Task: estimate the PBEsol result for HfRuCoZn (space group F-43m).
Answer: resistivity at 300 K 25.8 μΩ cm

Task: estimate the PBEsol result for TaSn (space group P6/mmm, hexagonal).
Answer: resistivity at 300 K 37.0 μΩ cm

Task: estimate the PBEsol result for ScAu5 (space group P-62m).
Answer: resistivity at 300 K 19.2 μΩ cm

Task: estimate the PBEsol result for Hf2NiAu (space group P4mm, tetragonal) (using the Ti2NiAu cell parameters).
Answer: resistivity at 300 K 12.6 μΩ cm

Q: What does PBEsol give for WMoN (space group Imma, orthorhombic)?
A: The resistivity at 300 K is 38.3 μΩ cm.

Q: What does PBEsol give for Y2Pt3Zn (space group R-3m, rhombohedral)?
A: The resistivity at 300 K is 25.6 μΩ cm.

Task: estimate the r2SCAN result for Ta2TiMoP4 (space group Pmm2) (remark: doubtful).
Answer: resistivity at 300 K 39.3 μΩ cm

Task: estimate the PBEsol result for Ti3Nb3Si4 (space group Amm2).
Answer: resistivity at 300 K 27.2 μΩ cm

Task: estimate the PBEsol result for Cu (space group R-3m, rhombohedral).
Answer: resistivity at 300 K 1.9 μΩ cm
When Cu (Fm-3m) is measured, the resistivity is 1.67 μΩ cm (293 K, bulk).

Task: estimate the PBEsol result for ZrNbCN (space group P21/m, monoclinic).
Answer: resistivity at 300 K 21.2 μΩ cm

Q: What does r2SCAN give for MgNi2In (space group P4/mmm, tetragonal)?
A: The resistivity at 300 K is 7.7 μΩ cm.

Task: estimate the r2SCAN result for ZrTaNb (space group I4mm) (on the lattice of TiTaNb) (remark: doubtful).
Answer: resistivity at 300 K 49.9 μΩ cm

Task: estimate the PBEsol result for WPt3 (space group Pm-3m, cubic) (remark: doubtful).
Answer: resistivity at 300 K 47.2 μΩ cm

Q: What does PBEsol give for CuNiGaAl (space group P4mm, tetragonal) (using the PdNiGaAl cell parameters)?
A: The resistivity at 300 K is 12.2 μΩ cm.

Q: What does r2SCAN give for VMoSi4 (space group C2/m, monoclinic)?
A: The resistivity at 300 K is 17.9 μΩ cm.

Task: estimate the PBEsol result for MgPtTe (space group F-43m, cubic).
Answer: resistivity at 300 K 28.8 μΩ cm